Simulation summary

| compound | space group | system | functional | remark | result |
|---|---|---|---|---|---|
| Ga₅As₂Sb₃ | Imm2 | (100) face, film 8.4 angstroms in thickness | r²SCAN | - | surface formation energy 0.58 J/m^2 |
| SnGeTe₂ | Cm | (010) face, film 8.6 angstroms in thickness | r²SCAN | - | EA 3.99 eV |
| Ru₂HfSrGe₂ | Pmn2₁ | (100) face, film 6.6 angstroms in thickness | GGA-PBE | - | work function φ 3.30 eV |
| NiLiOS | P3m1 | neutral missing O atom (v_O), supercell of 36 atoms | GGA-PBEsol | - | average outward relaxation of the first-neighbor shell around the defect 0.240 Å; maximum host-atom displacement Δr_max 0.394 Å |
| PtSrAs | P6₃/mmc | (11-20) face, film 6.5 angstroms in thickness | revPBE | doubtful: it includes the strain energy of another functional's geometry | surface formation energy 0.90 J/m^2 |
| Ga₃Ta | - | (100)-oriented film, roughly 10 Å in thickness, outermost Ga sites occupied by Pd | GGA-PBE | - | work function φ 4.63 eV |
| Ag₃Ca₃As₂P | P-62m | - | PET-MAD-S 1.6 (machine-learned potential) | - | formation energy from the elements -0.89 eV/atom |
| ZrHfCN | R3m | (11-20) face, film 6.5 angstroms in thickness | MACE-MPA-0 (machine-learned potential) | - | surface formation energy 2.79 J/m^2 |
| chalcopyrite CdSiAs₂ | - | Cu substituting for Cd (Cu_Cd), 1/8 substitution | GGA-PBE | - | ΔE_sub 0.84 eV |
| NbCoO₄ | C2/m | (100) face, film 5.8 angstroms in thickness | GGA-PBEsol | - | EA 6.71 eV |
| W₃TaGeSi₇ | Cm | neutral missing Si atom (v_Si) (site 6 of 7), 36-atom cell, μ_i = μ_i(pure element) | GGA-PBE | - | E_f 2.76 eV |
| InLuO₃ | R-3 | - | GGA-PBEsol | - | maximum zone-centre vibrational frequency of the computational cell 595.2 cm^-1 |
| β-PtI₂ | P2₁/c | (010) face, film 12.8 angstroms in thickness | GGA-PBE | - | ionisation energy 5.44 eV |
| In4GaSb5 | R3m | neutral Sb interstitial, 30-atom cell, from the pure elements | r²SCAN | doubtful: it includes the strain energy of another functional's geometry | E_f 2.39 eV |
| Sn₂TeS₂Se | Cm | - | RPBE+D3+SOC | doubtful: it includes the strain energy of another functional's geometry | formation energy from the elements -0.32 eV/atom |
| NiFe₄ | C2/m | (100) face, film 5.7 angstroms in thickness | GGA-PBEsol | - | surface formation energy 3.19 J/m^2 |